Simulation summary

1. Zr2HfIn3 (space group P4/mmm): GGA-PBEsol ρ(300 K) 15.6 uOhm cm
2. BaNbO3 (space group Cmmm), on the lattice of SrNbO3: GGA-PBEsol ρ(300 K) 7.2 uOhm cm
3. TiMo2Ru (space group Immm), on the lattice of TiV2Ru: r²SCAN ρ(300 K) 8.1 uOhm cm
4. MoAl2 (space group Cmcm): GGA-PBEsol (remark: doubtful) ρ(300 K) 44.2 uOhm cm; vs experiment: MoAl2 (phase not stated): resistivity 241 μΩ cm (293 K)